Computed values

compound & symmetry & case & method & cutoff frequency for 50% of the phonon heat transport in 100 nm grains [1/cm] & cutoff frequency for 90% of the phonon heat transport in 100 nm grains [1/cm] \\
\hline
Ag$_{2}$Cu$_{2}$O$_{6}$Te & C2/m, monoclinic & at T = 600 K & r2SCAN meta-GGA & 96 & 237 \\
magnesium zinc oxide Mg$_{5}$ZnO$_{6}$ & C2/m, monoclinic & at T = 300 K & r2SCAN meta-GGA & 219 & 441 \\
orthorhombic barium digermanide & - & at T = 300 K & r2SCAN meta-GGA & 36 & 70 \\
calcium copper platinum oxide Ca$_{7}$CuPt$_{2}$O$_{12}$ & C2, monoclinic & at T = 300 K & r2SCAN meta-GGA & 70 & 221 \\
Sc4N2Se3 & C2/m & at 300 K & r2SCAN meta-GGA & 109 & 274 \\
molybdenum sulfide selenide & P$\bar{3}$m1, trigonal & at T = 300 K & r2SCAN+rVV10 & 97 & 156 \\
Hf-Pt-In-Bi compound Hf$_{2}$Pt$_{2}$InBi & I$\bar{4}$2d, tetragonal & at T = 300 K & r2SCAN meta-GGA & 64 & 116 \\
Cd$_{2}$PSb$_{3}$Sn$_{2}$ & C2, monoclinic & at T = 300 K & r2SCAN+rVV10 & 40 & 90 \\
magnesium hafnium nitride MgHfN$_{2}$ & I4$_{1}$/amd, tetragonal & at T = 300 K & r2SCAN meta-GGA & 107 & 414 \\
S$_{7}$Sb$_{2}$Ta$_{2}$ & Imm2, orthorhombic & at T = 300 K & r2SCAN+rVV10 & 53 & 113 \\
silver gallium chromium sulfide AgGaCr$_{4}$S$_{8}$ & F$\bar{4}$3m, cubic & at T = 300 K & r2SCAN meta-GGA & 67 & 191 \\
manganese gallate & I$\bar{4}$, tetragonal & at T = 300 K & r2SCAN+U & 80 & 173 \\
YMnO3 & P63cm & at 600 K & r2SCAN+U & 75 & 216 \\
Ag$_{2}$O$_{6}$TeZr & R$\bar{3}$, rhombohedral & at T = 600 K & r2SCAN meta-GGA & 120 & 270 \\
La2Hf2O5S2 & I4/mmm & at 300 K & r2SCAN meta-GGA & 83 & 297 \\
potassium yttrium copper oxide KYCu$_{2}$O$_{4}$ & P4/mmm, tetragonal & at T = 300 K & r2SCAN meta-GGA & 124 & 321 \\
CaPdIrO6 & P-31c & at 600 K & r2SCAN meta-GGA & 90 & 174 \\
calcium tin oxide Ca$_{6}$SnO$_{8}$ & Fm$\bar{3}$m, cubic & at T = 300 K & r2SCAN meta-GGA & 103 & 269 \\
BaGa$_{2}$S$_{2}$Se$_{2}$ & Cccm, orthorhombic & at T = 300 K & r2SCAN+rVV10 & 60 & 165 \\
La₃ZnAlS₇ & P6₃, hexagonal & temperature: 300 K & r2SCAN meta-GGA & 45 & 119 \\
calcium zinc arsenide CaZn$_{2}$As$_{2}$ & P$\bar{3}$m1, trigonal & at T = 300 K & r2SCAN meta-GGA & 68 & 165 \\
K2Hg3Ge2S8 & C2 & at 300 K & r2SCAN+rVV10 & 28 & 101 \\
BiMnO3 & C2/c & at 300 K & r2SCAN+U & 59 & 262 \\
samarium chromite & Pnma, orthorhombic & at T = 300 K & r2SCAN+U & 78 & 297 \\